[DFT-r2SCAN] MgCd2Hg2Te5 (Imm2), (010) facet, 6.9 Å thick layer: surface energy = 0.3 J m⁻²
[r2SCAN+SOC] CaLa2In9 (P4/mmm), neutral missing indium atom (V_In) (site 3 of 4), 24 atoms per supercell, pure elements as reference: E_f = 1.1 eV
[DFT (LDA)] double perovskite Ca2ScSbO6, (010) facet, 11.3 Å thick layer: IP = 6.5 eV
[DFT-r2SCAN] Fe2Ga2S5, In substituting for Fe in a sheet, 1 in 8 (remark: not the ground state): unit cell dimension a = 3.663 Å, vertical height h between the lowest and highest atoms = 11.90 Å, ⟨d_NN⟩ (dopant site, 7-fold coordination) = 2.680 Å, per-atom area change ΔA/A_0 = 8.339 %
[DFT-HSE06] Ti3Sn2N5 (C2/m), (100) facet, 5.0 Å thick layer: computed band gap = 0.0 eV
[N12] PtAs (P-3m1), neutral missing platinum atom (V_Pt), supercell of 36 atoms, under arsenic-rich conditions (remark: doubtful: it includes the strain energy of another functional's geometry): E_f = 1.7 eV
[DFT-HSE06] YSeF (P63/mmc), (11-20) facet, 5.9 Å thick layer: mean distance to the closest neighbouring atom = 2.341 Å, geometric slab thickness excluding atomic radii = 5.973 Å, shortest interatomic distance = 1.990 Å
[r2SCAN+rVV10] Fe3IrSi4 (R3), germanium dopant on a silicon site (Ge_Si) (next to 6 Fe, 1 Ir and 6 Si), sublattice concentration 1/16 (remark: doubtful: the cells may differ in a second way, such as a distortion that only some of them made, so their differences needn't come from the stated change): substitutional energy = 0.8 eV
[DFT-r2SCAN] Li3AlGa2O6 (Cm): V/N = 10 A^3/atom
[DFT-PBEsol] Fe3Co6Ni4Pd2 (Cm): average distance between Ni and its 12 nearest neighbours = 2.511 Å, average distance between Pd and its 12 nearest neighbours = 2.524 Å
[PBEsol+SOC] BaMnAl3 (Pm-3m), neutral missing aluminum atom (V_Al), cell size N_atoms = 40: density of states N(E) averaged over approximately E_F ± 0.4 eV = 0.494 states/eV per atom, highest atom-resolved orbital moment m_L in absolute value = 0.023 Bohr magnetons
[DFT-HSE06] Fe (Fm-3m) (remark: doubtful): maximum spin magnetic moment on a single atom = 2.900 Bohr magnetons; vs expt.: Fe (γ (fcc), Fm-3m): ordered moment = 0.7 μB (for Fe, approximate, metastable γ-Fe at low temperature)